Calculated properties

Si(CH3)3 + OH abstraction channel of the gas-phase O + SiH(CH3)3 reaction
functional: PW6B95-D3(BJ)//ωB97X-D3(BJ)
remark: the same calculation in ωB97M-V missed its lab check on activation energies; a lower saddle may exist
transition-state enthalpy relative to the separated reactants at 298 K for the triplet pathway: -17.5 kJ/mol

the reaction Rh(acac)3* → Rh(acac)2* + acac* on Rh(111) precovered with 5.1 O per nm², 1.57 nm² cell, acac: acetylacetonate
functional: harmonic transition-state theory on RPBE//rev-vdW-DF2
remark: any barrier to entering the layer is left out; DFT didn't follow the whole path; may be too fast, as any rise to the separated fragments isn't counted
log10 of the reactive sticking coefficient at 300 °C, neglecting site blocking by the layer: -41.6

low quartz (SiO2), Si vacancy defect, charge 0, atom: O with 2 Si at 1.59 Å, 2.5 Å from the defect
functional: HSE06 ΔSCF on r²SCAN geometries
remark: such values missed their lab check
O 1s binding energy shift with respect to the pristine bulk: -0.25 eV

amorphous indium gallium zinc oxide with an atomic ratio of In:Ga:Zn = 4:1:1, O atom (bonded to 2 In and 1 Ga; 3.18 Å from the defect) at an O vacancy (charge +2; the missing O was bonded to 3 In and 1 Ga; nearest metals In at 2.2 Å, In at 2.3 Å, In at 2.4 Å, Ga at 2.4 Å and In at 3.1 Å)
functional: r2SCAN
remark: not checked against measurements; a learned potential made the glass; without the cell's charged background, about 0.2 eV higher per unit of positive charge; with the core hole its sign may differ
initial-state O 1s core-level shift (CLS) from the mean O binding energy in the defect-free film: 0.20 eV
initial-state O 1s core-level shift (CLS) from the same atom's binding energy in the pristine structure: 0.39 eV

gaseous SnCl4
functional: ωB97X-D3(BJ)
electric dipole moment: 0.02 D

gas-phase insertion pathway from ZnCl2 + SiF2 to Zn(SiClF2)Cl
functional: ωB97M-V//ωB97X-D3(BJ)
enthalpy change from reactants to products at 298 K: -129.0 kJ/mol
molar Gibbs energy change on reaction at 100 °C and a pressure of 1 bar: -74.5 kJ/mol
molar Gibbs energy change on reaction at 200 °C and a pressure of 1 bar: -59.6 kJ/mol
molar Gibbs energy change on reaction at 300 °C and a pressure of 1 bar: -44.7 kJ/mol
molar Gibbs energy change on reaction at 400 °C and a pressure of 1 bar: -29.9 kJ/mol

bare ruthenium(0001), (cyclopentadienyl)tris(dimethylamido)hafnium adsorbed on a full inhibitor layer of ethanol (bound by EtOH → C2H5O* + ½ H2; 5.7 per nm²), less one molecule per cell,, A = 1.57 nm² per cell
functional: r²SCAN+rVV10
remark: not checked against measurements
ΔE_ads for the molecularly adsorbed state (negative = stable): -0.70 eV

H loss from adsorbed AlH(CH3)2 to give Al(CH3)2* and H* on the Al/Ni termination of NiAl(110) after preadsorption of 8.5 CO/nm², in-plane cell area 0.94 nm²
functional: harmonic transition-state theory on RPBE//rev-vdW-DF2
remark: the reactant is unbound in this method, so this means little
log₁₀ of the forward rate constant kf (s⁻¹) at 200 °C: 9.8
log₁₀ of the forward rate constant kf (s⁻¹) at 300 °C: 10.3
log₁₀ of the forward rate constant kf (s⁻¹) at 400 °C: 10.6

bare tungsten(110), methoxo(methyl)bis(methylcyclopentadienyl)hafnium adsorbed on a full inhibitor layer of (dimethylamino)trimethylsilane (bound by SiMe3(NMe2) → SiC5H14N* + ½ H2; 2.0 per nm²), 1.48 nm² supercell, gas pressure 10 Pa
functional: transition-state theory on r²SCAN+rVV10
remark: not checked against measurements; with estimated vibrations
log10 θeq of the intact molecule at 250 °C, neglecting reactions: -9.9

ZrO2:Sc (Pca2₁, 6.25% cation-site substitution, 1.56% of O sites vacant for charge balance), (001) film, εxx = εyy = +2%, single SQS cell (Zr30Sc2O63)
functional: r2SCAN
remark: not checked against measurements
mean static relative permittivity at constant strain: 28.2
through-thickness static dielectric constant at fixed strain: 30.1
ε∞ (mean): 4.96
εaa(0) at fixed strain, a being the long axis: 22.5
clamped static relative permittivity along b: 32.0
clamped static relative permittivity along the polar axis c: 30.1

single In adatom on clean NiSi(010) (Pnma setting with b as the shortest axis), no reaction with the surface
functional: r²SCAN+rVV10
remark: this method missed its lab check; the thin slab distorts; the surface is metastable, as it has a lower form
energy required to remove the adatom from the surface to vacuum as a free atom: 3.46 eV

reaction Ru(acac)2(CO)2* → Ru(CH3C(O)CC(CH3)O)(acac)(CO)2* + H* on Al-terminated RuAl(100), acac: acetylacetonate
functional: harmonic transition-state theory on RPBE//rev-vdW-DF2
remark: a bond is so stretched that an adsorbate may be little more than its pieces
log10(k_rev/s⁻¹) at 300 °C, per site at unit coverages: -9.0

monoclinic HfO2, P replacing O, on O bonded to 3 Hf at 2.08 Å on average, magnetization 1 μB per cell at charge 0 and 0 μB per cell at charge -1
functional: DD-r²SCAN
remark: one charge is never the lowest (negative U); the host also self-traps holes; such values missed their lab check
Eem for hole capture at q = -1 (vertical, if radiative): 2.80 eV
vertical hole photoionization energy of the defect in charge state 0: 4.74 eV

tetragonal CuZr4P (P4/mcc), at the r2SCAN equilibrium geometry
functional: r²SCAN + Boltzmann transport with a constant mean free path
remark: not checked against measurements
[ρ(B) − ρ(0)]/ρ(0) (orbital, B ⊥ J, mean of three axes, Bλ = 100 T nm): 5.3 %
[ρ(B) − ρ(0)]/ρ(0) (orbital, B ⊥ J, mean of three axes, Bλ = 1000 T nm): 110 %
longitudinal orbital magnetoresistance Δρ/ρ at Bℓ = 100 T nm, averaged over three axes: 2.2 %
longitudinal orbital magnetoresistance Δρ/ρ at Bℓ = 1000 T nm, averaged over three axes: 28 %

the Si vacancy on Si-terminated CrB-type ZrSi(010), ideal cut, lowest-energy termination
functional: RPBE
remark: the same calculation in r2SCAN missed its lab check on pure metals' adatoms
activation energy for migration along [001]: 1.86 eV
Arrhenius activation energy for diffusion (formation + migration) in direction [001], stoichiometric material at 300 °C: 3.31 eV
Em (⊥ [001]): 2.07 eV
sum of formation and migration energies for diffusion across [001], stoichiometric composition at 300 °C: 3.52 eV

thermal ALD of IrAl on Al/Ir-terminated IrAl(110) from Ir(EtCp)(cod), then Al(CH3)2Cl, then H2, doses: 10 Pa for 2 s then 100 Pa for 10 s then 100 Pa for 10 s, with 5 s purges, cod: 1,5-cyclooctadiene
functional: a mean-field microkinetic model on RPBE//rev-vdW-DF2 (worse than guessing on published processes)
remark: this model missed its lab check; the model has no sink for the precursor's carbon, so any that stays limits growth; saturation is unsure, as dense layers rebuild the surface; no growth of IrAl; that may be false, as this functional puts deposition too far uphill
net growth per cycle (GPC) of Al at 100 °C: 0.00 atoms/nm²
net growth per cycle (GPC) of Ir at 100 °C: 0.00 atoms/nm²

amorphous Si3N4 surface with 4.3 NH2 and 4.3 NH groups per nm², surface Si atom (bonded to 4 N, and to O of the adsorbate; 1.7 Å below the adsorbate-free surface's top heavy atom) beside intact adsorbed O3, surface coverage 0.86 nm⁻²
functional: r²SCAN+rVV10
remark: one small patch, and a learned potential made the glass; the surface is metastable, as it has a lower form; at best metastable, as a reacted form is lower
shortest Si–N bond length: 1.74 Å
distance from Si to its farthest bonded N neighbor: 1.94 Å
bond length between surface Si and adsorbate O: 1.79 Å

α-Al2O3, S replacing O, total magnetic moment 1 μB for q = +1 and 0 μB for q = 0
functional: HISS + one-dimensional multiphonon theory with HSE06 coupling
remark: one charge is never the lowest (negative U); such values missed their lab check badly, and real capture can be far faster
hole capture cross-section σp at 300 K via direct multiphonon emission, defect charge q = 0 before capture: 5.3e-17 cm²

MoCp2 adsorbed on Mo(321)
functional: optB88-vdW//rev-vdW-DF2
remark: the same calculation in rev-vdW-DF2 missed its lab check
formation energy (reference species: Mo(s), CH4(g), H2(g)): 7.67 eV

nitrided SiO2/4H-SiC (polar faces), Si atom (bonded to 4 C at 1.88 to 1.94 Å; 2.1 Å from the defect's centre; 3.1 Å into the 4H-SiC from the interface at the Si face (0001) of 4H-SiC) at interstitial H (charge +1; 4.5 Å into the 4H-SiC from the interface at the Si face (0001) of 4H-SiC) in a stack
functional: r²SCAN ΔSCF on HSE06 geometries
remark: atoms' shifts narrowly missed their lab check; one small model of the interface; the frozen core made Si's shifts 12% too large in test molecules
Si 2p XPS peak shift toward higher binding energy relative to the mean line inside defect-free 4H-SiC: 0.83 eV

amorphous In-Zn mixed oxide with a molar In-to-Zn ratio of 1:3, In atom (bonded to 5 O; 2.57 Å from the defect) at interstitial H (charge -1; as a hydroxyl; nearest metals Zn at 2.4 Å, Zn at 2.4 Å, In at 2.5 Å, In at 2.6 Å and Zn at 3.4 Å)
functional: LAK on r²SCAN geometries
remark: such values missed their lab check, which had only other elements; a learned potential made the glass; it may ionize in a larger cell; metals trap two of the electrons, and in HSE06 such forms are almost never as stable as charge +1
nuclear quadrupole interaction constant C_Q(¹¹⁵In): 272 MHz

amorphous indium gallium zinc oxide with an atomic ratio of In:Ga:Zn = 1:1:2, O atom (bonded to 1 In and 3 Zn; 3.20 Å from the defect) at interstitial H (charge -1; as a hydroxyl; nearest metals Zn at 2.5 Å, Zn at 2.6 Å, Ga at 2.9 Å, In at 3.4 Å and Ga at 3.5 Å)
functional: LAK on r²SCAN geometries
remark: such values missed their lab check; a learned potential made the glass; metals trap two of the electrons, and in HSE06 such forms are almost never as stable as charge +1
oxygen-17 quadrupolar coupling C_Q: -2.64 MHz

Ti_Hf near the a-HfO2/a-SiO2 interface, site in the amorphous HfO2 film, 0.4 Å off interface 2, CN = 7 (O)
functional: HISS
remark: one site in one model; a metastable level in HSE06; the glass itself may hold the carrier; includes a wider rearrangement of the stack; not converged with the cell's size; the same calculation in HSE06 missed its lab check
E(-2/-3) − EV, with EV of amorphous HfO2: 5.53 eV

gas-phase dissociative electron attachment e⁻ + GeMe2(NH2) → GeMe2 + NH2⁻
functional: B2GP-PLYP-D3(BJ)//ωB97X-D3(BJ)
remark: not checked against measurements; a structure keeps a stray imaginary mode
minimum energy thermochemically required for the reaction at 0 K: 1.90 eV

post-reaction complex of the silylation RhCl3 + SiH4 → Rh(SiH3)Cl2 + HCl in the gas phase, singlet state
functional: PW6B95-D3(BJ)//ωB97X-D3(BJ)
remark: not checked against measurements; a ground state's spin is unsure
relative enthalpy ΔH at 298 K (isolated reactants taken as zero): -141.8 kJ/mol

hexagonal GaN, Nb replacing Ga
functional: r²SCAN with HSE06 band edges
remark: less sure for a partly filled d or f shell; the host's gap may be too narrow
transition level ε(2+/+) measured from the VBM: 2.47 eV
transition level ε(2+/+) measured down from the CBM: 0.75 eV
transition level ε(+/0) measured from the VBM: 3.09 eV
transition level ε(+/0) measured down from the CBM: 0.12 eV

gas-phase dissociative electron attachment e⁻ + SiMe3(nPr) → SiMe3 + nPr⁻
functional: ωB97M-V//ωB97X-D3(BJ)
remark: not checked against measurements
minimum energy thermochemically required for the reaction at 0 K: 3.94 eV

gaseous HfHF, name: fluorohydridohafnium
functional: binary-encounter-Bethe (BEB) theory on Hartree-Fock orbitals with an ωB97M-V threshold
remark: not checked against measurements; Hartree-Fock's electronic state may differ from DFT's; spin-contaminated
maximum total electron ionization cross section σ_max: 6.50 Å²
position of the maximum in the electron ionisation cross-section: 64 eV

reaction TiF3(NH2)(g) + e⁻ → TiF3(g) + NH2⁻(g)
functional: ωB97M-V//ωB97X-D3(BJ)
remark: not checked against measurements
minimum energy thermochemically required for the reaction at 0 K: 2.75 eV

low-density non-crystalline InGaZnO4 (mass density 5.24 g/cm³), In atom (bonded to 4 O; 3.97 Å from the defect) at an O vacancy holding one H (charge +1; as H on metal; the missing O was bonded to 2 Ga and 1 Zn; nearest metals Ga at 1.8 Å, Ga at 2.1 Å, Zn at 2.7 Å, In at 3.6 Å and In at 3.9 Å)
functional: HSE06 on r²SCAN geometries
remark: such values missed their lab check, which had only other elements; a learned potential made the glass
nuclear quadrupole interaction constant C_Q(¹¹⁵In): 298 MHz

F2 on clean Si0.5Ge0.5(100)-p(2×2) with buckled dimers, coverage 0.82 per nm², reacted: split into 2 × F (on Si), 1 F-F bond opened
functional: ωB97M-V//r²SCAN+rVV10
remark: the same calculation in r2SCAN+rVV10 missed its lab check; one random arrangement of the alloy
reactive adsorption energy from the gas (negative if exothermic): -9.33 eV

aqueous Si(OH)-Si across the dimer of a nine-atom cage cut from Si(100) and capped with H, prior to attack on the bond marked by the dash
functional: ωB97M-V/SMD//B3LYP-D4
Wiberg index of the scissile Si–Si bond to the leaving group: 0.92
IAO partial charge of the central Si: 0.56 e
q_IAO(leaving Si): -0.01 e
highest occupied orbital eigenvalue εH: -8.771 eV
ε_LUMO (orbital may be diffuse): 0.024 eV